DFT results

monoclinic ZrO2 (P2_1/c, No. 14), Co_Zr defect, charge +2, spin 5/2, about C1 symmetry, nucleus: O with 1 Co at 1.99 Å and 3 Zr at 2.22 to 2.67 Å, 1.99 Å from the atom with the most spin | DFT-HSE06 (remark: a lower, rearranged state exists; the ground state is unsure) | spin-up minus spin-down p occupation in the atom's PAW sphere 0.076 electrons